First-principles data

PtGeSe in P2_13, #198 / DFT-r2SCAN / formation energy -0.60 eV/atom
AlNb in P4/mmm, #123 / r2SCAN+SOC / formation energy -0.35 eV/atom
Ni2Co2Nb3Ta in I4mm, #107, (1+1) SL / DFT-HSE06 / formation energy 0.06 eV/atom
Ti4Co in I4/m / MACE-MPA-0 (machine-learned potential) / formation energy -0.18 eV/atom
L12 titanium trialuminide / r2SCAN+SOC / formation energy -0.42 eV/atom [experimental value: TiAl3 (γ, I4/mmm): formation enthalpy -142.3 kJ/mol, or -0.3687 eV/atom]
TiZrSi in Pma2, #28, (2+2) SL / DFT-HSE06 / formation energy -0.64 eV/atom
Ca2SiGeO6 in Fm-3m, #225, (1+1) SL / DFT-PBEsol / formation energy -2.66 eV/atom
In3AuPd in P2/m, #10, (1+1) SL / DFT-PBEsol / formation energy -0.33 eV/atom
SnAg2AsS4 in P1, #1 / MS1 (remark: doubtful: it includes the strain energy of another functional's geometry) / formation energy -0.09 eV/atom
2H-silver gallium oxide in P6_3/mmc, #194 / MACE-MPA-0 (machine-learned potential) / formation energy -1.38 eV/atom
V2KCsN4 in F-43m, #216 / DFT-r2SCAN (remark: doubtful: two programs disagree under PBEsol) / formation energy -0.97 eV/atom
In3Hf in I4/mmm, #139 / AM05 (remark: doubtful: it includes the strain energy of another functional's geometry) / formation energy -0.13 eV/atom
Al4NiPtAgCo in Pmm2, #25, (2+2) SL / MACE-MPA-0 (machine-learned potential) / formation energy -0.56 eV/atom
Ti2Cr in I4/mmm / DFT-r2SCAN / formation energy 0.16 eV/atom
Nb2Ir2SiGe in P-6m2 / MS-PBEl / formation energy -0.68 eV/atom
RuFeSi4 in P4/mmm, #123, (1+1) SL / rMS-RPBEl / formation energy -0.35 eV/atom